hybrid DFT (HSE06) gives an N atom (bonded to 2 Al at 1.92 to 1.99 Å and 2 Ga at 1.94 to 1.96 Å; 3.2 Å from the defect's centre; 0.8 Å into the Al0.25Ga0.75N from the interface at the N face (000-1) of Al0.25Ga0.75N) at an N dangling bond (backed by three Ga) with O in place of the N (charge 0; 1.2 Å into the Al0.25Ga0.75N from the interface at the N face (000-1) of Al0.25Ga0.75N) in a stack of Al0.25Ga0.75N(0001) with an overlayer of Al2O3 (remark: one small model of the interface; the glass has partly ordered) a ground-state IAO charge of N of -0.93 e.
hybrid DFT (HSE06) gives an N atom (bonded to 1 Si at 1.89 Å and 3 Ga at 1.95 to 2.00 Å; bonded to the added Si; 1.3 Å into the GaN from the interface at the Ga face (0001) of GaN) at a Ga dangling bond (backed by three N) with Si in place of the Ga (charge 0; 0.6 Å into the GaN from the interface at the Ga face (0001) of GaN) in a stack of SiO2 on the polar faces of GaN (remark: one small model of the interface) a ground-state IAO charge of N of -0.87 e.